{"compound": "RhPt(001) surface", "space_group": "P4/nmm", "system": "7.7 Å thin film", "method": "r2SCAN+SOC", "electronic density of states near the Fermi level (within about 0.2 eV) [states/eV per atom]": 1.194}
{"compound": "CaCo2Si2(100) surface", "space_group": "I4/mmm", "system": "7.7 Å thin film", "method": "HSEsol", "electronic density of states near the Fermi level (within about 0.2 eV) [states/eV per atom]": 0.402}
{"compound": "ErZn", "system": "slab cut parallel to the (110) plane, slab thickness of about 7 Å", "method": "PBEsol", "electronic density of states near the Fermi level (within about 0.2 eV) [states/eV per atom]": 3.863, "spin polarisation in the vicinity of the Fermi level [%]": -75.03, "maximum site-projected spin moment [μB]": 2.469}
{"compound": "SrZn2Sn2", "space_group": "P21/m", "system": "(100) surface, 14.0 Å film", "method": "HSE06", "remark": "doubtful", "electronic density of states near the Fermi level (within about 0.2 eV) [states/eV per atom]": 0.213}
{"compound": "GaGe2Sb", "space_group": "I-42d", "system": "(110) surface, 8.4 Å film", "method": "r2SCAN", "electronic density of states near the Fermi level (within about 0.2 eV) [states/eV per atom]": 0.119}
{"compound": "Co4Ni3(100) surface", "space_group": "Immm", "system": "4.9 Å thin film", "method": "PBEsol", "electronic density of states near the Fermi level (within about 0.2 eV) [states/eV per atom]": 1.289, "spin polarisation in the vicinity of the Fermi level [%]": -65.86, "maximum site-projected spin moment [μB]": 1.894}
{"compound": "CaPdCuGa", "space_group": "R3m", "method": "r2SCAN+SOC", "electronic density of states near the Fermi level (within about 0.2 eV) [states/eV per atom]": 0.440, "average electron speed at the Fermi level [10⁵ m/s]": 7.494}
{"compound": "MoCoSi(110) surface", "space_group": "F-43m", "system": "5.8 Å thin film", "method": "PBEsol", "electronic density of states near the Fermi level (within about 0.2 eV) [states/eV per atom]": 0.619, "maximum site-projected spin moment [μB]": 0.000}
{"compound": "Pd3AuZn(001) surface", "space_group": "C2/c", "system": "9.0 Å thin film", "method": "BLYP", "electronic density of states near the Fermi level (within about 0.2 eV) [states/eV per atom]": 0.430}
{"compound": "La3Ag2Zn", "space_group": "P4/mmm", "system": "(110) surface, 7.9 Å film", "method": "HSE06", "electronic density of states near the Fermi level (within about 0.2 eV) [states/eV per atom]": 0.790}
{"compound": "LaSc2Ga4(100) surface", "space_group": "Immm", "system": "4.1 Å thin film", "method": "PBEsol", "electronic density of states near the Fermi level (within about 0.2 eV) [states/eV per atom]": 1.284}
{"compound": "LaZrSi(100) surface", "space_group": "P4/nmm", "system": "10.6 Å thin film", "method": "r2SCAN", "electronic density of states near the Fermi level (within about 0.2 eV) [states/eV per atom]": 1.018}
{"compound": "V3Al(010) surface", "space_group": "Cmmm", "system": "8.5 Å thin film", "method": "r2SCAN", "electronic density of states near the Fermi level (within about 0.2 eV) [states/eV per atom]": 0.927}
{"compound": "Ta4Ru", "space_group": "I4/m", "method": "MGGAC", "electronic density of states near the Fermi level (within about 0.2 eV) [states/eV per atom]": 0.576}
{"compound": "MgZr2N3", "space_group": "Pnma", "system": "(001) surface, 4.8 Å film", "method": "r2SCAN", "electronic density of states near the Fermi level (within about 0.2 eV) [states/eV per atom]": 0.305}
{"compound": "Sc4TiN5", "space_group": "I4/mmm", "method": "HSE06", "electronic density of states near the Fermi level (within about 0.2 eV) [states/eV per atom]": 0.122}
{"compound": "YPtAl(010) surface", "space_group": "Pnma", "system": "4.4 Å thin film", "method": "r2SCAN", "electronic density of states near the Fermi level (within about 0.2 eV) [states/eV per atom]": 0.704}
{"compound": "Zr6SiSb2", "space_group": "P-62m", "method": "PBEsol", "electronic density of states near the Fermi level (within about 0.2 eV) [states/eV per atom]": 0.442, "shear modulus (VRH average) [GPa]": 65.21, "Young's modulus E in the Hill approximation [GPa]": 166.9, "C11 [GPa]": 215.5, "C12 [GPa]": 97.40, "C13 [GPa]": 80.56}
{"compound": "Sr2CaAg6(10-10) surface", "space_group": "P6/mmm", "system": "21.2 Å thin film", "method": "r2SCAN", "electronic density of states near the Fermi level (within about 0.2 eV) [states/eV per atom]": 0.337}
{"compound": "LiAg3Ru2O6(010) surface", "space_group": "C2/m", "system": "8.9 Å thin film", "method": "BEEF-vdW", "electronic density of states near the Fermi level (within about 0.2 eV) [states/eV per atom]": 0.366, "spin polarisation in the vicinity of the Fermi level [%]": -43.34, "maximum site-projected spin moment [μB]": 1.149}
{"compound": "fluorite-type AuGa2(111) surface", "system": "7.0 Å thin film", "method": "LDA", "electronic density of states near the Fermi level (within about 0.2 eV) [states/eV per atom]": 0.427}
{"compound": "Ir2Cu3Al3", "space_group": "P3m1", "system": "(11-20) surface, 10.4 Å film", "method": "BEEF-vdW", "electronic density of states near the Fermi level (within about 0.2 eV) [states/eV per atom]": 0.419}
{"compound": "Mo5Ir4Rh", "space_group": "P4/mmm", "method": "r2SCAN", "electronic density of states near the Fermi level (within about 0.2 eV) [states/eV per atom]": 0.510}
{"compound": "Mg2Rh3In(101) surface", "space_group": "P4/mmm", "system": "11.9 Å thin film", "method": "MS1", "electronic density of states near the Fermi level (within about 0.2 eV) [states/eV per atom]": 0.474}